compound  space group  case  measured  theory  remark  result
Re3Cr2  P4/mmm  -  -  mBEEF  -  atomic volume 13.0 Å3/atom
CoLa2N3  Immm, no. 71  -  -  MACE-MPA-0 (machine-learned potential)  doubtful: the cell is unstable against strain in DFT  bulk modulus B 143 GPa
calcium orthostannate  Pbam, no. 55  +3% (010) biaxial strain  unstrained Ca2SnO4 (Pbam): band gap 5.05 eV  MS-B86bl  -  computed minimum direct band gap 2.885 eV
CoAl  P213  -  -  DFT (LDA)  doubtful: the average over energy may be far from the value at the Fermi level itself, and can even change the other way  DOS within ~0.2 eV of E_F 0.760 states/eV per atom
Hf3Mo4N7  C2/m  on the lattice of Hf3V4N7  -  DFT (LDA)  -  DOS within ~0.4 eV of E_F 0.443 states/eV per atom
C6H16ClIN2Zn  C2/c, no. 15  under an applied pressure of 2 GPa  -  SevenNet-l3i5+D3(BJ) (machine-learned potential)  -  lowest q = 0 optical phonon frequency ν_opt (minus sign if imaginary) 24.67 1/cm
LaAgO2  R-3m, no. 166  -  -  DFT-r2SCAN  -  elastic stiffness constant C33 192.9 GPa; elastic stiffness constant C44 7.51 GPa; Poisson's ratio ν_H in the Hill approximation 0.393
AuAg3Ti3  Cmcm, no. 63  Cmcm chemical order, 44% hetero-pairs  -  MACE-MPA-0 (machine-learned potential)  -  atomic volume 17.1 Å3/atom